Calculated properties

[DFT-r2SCAN] beta-Si3N4 (P63/m), N on Si's site, charge -3 (remark: such values missed their lab check; the frozen core may make Si's shifts 10 to 20% too large): initial-state Si 2p binding-energy shift from the perfect crystal (one atom 3.5 Å from the defect's centre) = -2.34 eV, initial-state Si 2p binding-energy shift from the perfect crystal (one atom 3.8 Å from the defect's centre) = -2.35 eV
[DFT-r2SCAN] diamond cubic Si, Sn_Si-Si_i, charge state +2 (remark: such values missed their lab check; one k-point can split like atoms by about 0.3 eV; the frozen core may make Si's shifts 10 to 20% too large): initial-state Si 2p binding-energy shift from the perfect crystal (one atom 1.4 Å from the defect's centre) = 1.95 eV, initial-state Si 2p binding-energy shift from the perfect crystal (mean over 2 atoms 2.1 Å from the defect's centre) = 1.05 eV, initial-state Si 2p binding-energy shift from the perfect crystal (mean over 4 atoms 3.2 Å from the defect's centre) = 0.94 eV, initial-state Si 2p binding-energy shift from the perfect crystal (mean over 2 atoms 3.5 Å from the defect's centre, the lower in value of 2 sorts there) = 0.53 eV, initial-state Si 2p binding-energy shift from the perfect crystal (mean over 2 atoms 3.5 Å from the defect's centre, the higher in value of 2 sorts there) = 1.09 eV, initial-state Si 2p binding-energy shift from the perfect crystal (one atom 4.2 Å from the defect's centre) = 0.89 eV
[DFT-r2SCAN] α-quartz SiO2 (P3221), interstitial F, charge -1 (remark: such values missed their lab check; the frozen core may make Si's shifts 10 to 20% too large): initial-state Si 2p binding-energy shift from the perfect crystal (one atom 3.6 Å from the defect's centre) = -1.16 eV, initial-state Si 2p binding-energy shift from the perfect crystal (one atom 4.7 Å from the defect's centre) = -1.20 eV
[DFT-r2SCAN] 4H-SiC (P63mc), As_Si-V_C, 4H polytype, +1 charge state, C site with 4 Si neighbors at 1.88–1.90 Å and Si site with 4 C neighbors at 1.89–1.90 Å (remark: such values missed their lab check; the frozen core may make Si's shifts 10 to 20% too large): initial-state Si 2p binding-energy shift from the perfect crystal (mean over 3 atoms 2.4 Å from the defect's centre) = 0.90 eV, initial-state Si 2p binding-energy shift from the perfect crystal (mean over 3 atoms 3.2 Å from the defect's centre) = 0.35 eV
[DFT-r2SCAN] zircon-type HfSiO4, Sb_Hf, charge state +1 (remark: such values missed their lab check; the frozen core may make Si's shifts 10 to 20% too large): initial-state Si 2p binding-energy shift from the perfect crystal (mean over 2 atoms 3.0 Å from the defect's centre) = 0.48 eV, initial-state Si 2p binding-energy shift from the perfect crystal (mean over 4 atoms 3.6 Å from the defect's centre) = 0.52 eV
[DFT-r2SCAN] sinoite (Si2N2O), Sb_Si, charge state +1 (remark: such values missed their lab check; the frozen core may make Si's shifts 10 to 20% too large): initial-state Si 2p binding-energy shift from the perfect crystal (mean over 3 atoms 3.1 Å from the defect's centre, the lower in value of 2 sorts there) = 0.75 eV, initial-state Si 2p binding-energy shift from the perfect crystal (mean over 2 atoms 3.1 Å from the defect's centre, the higher in value of 2 sorts there) = 0.80 eV, initial-state Si 2p binding-energy shift from the perfect crystal (one atom 3.2 Å from the defect's centre) = 0.78 eV, initial-state Si 2p binding-energy shift from the perfect crystal (one atom 3.3 Å from the defect's centre) = 0.62 eV
[DFT-r2SCAN] zinc-blende SiGe (F-43m), P_Ge-V_Si, chemically ordered alloy, defect charge +1 (remark: such values missed their lab check; one k-point can split like atoms by about 0.3 eV; the frozen core may make Si's shifts 10 to 20% too large): initial-state Si 2p binding-energy shift from the perfect crystal (mean over 2 atoms 3.0 Å from the defect's centre, the lower in value of 2 sorts there) = 0.42 eV, initial-state Si 2p binding-energy shift from the perfect crystal (one atom 3.0 Å from the defect's centre, the higher in value of 2 sorts there) = 0.45 eV, initial-state Si 2p binding-energy shift from the perfect crystal (mean over 3 atoms 4.0 Å from the defect's centre, the lower in value of 2 sorts there) = 0.25 eV, initial-state Si 2p binding-energy shift from the perfect crystal (one atom 4.0 Å from the defect's centre, the higher in value of 2 sorts there) = 0.28 eV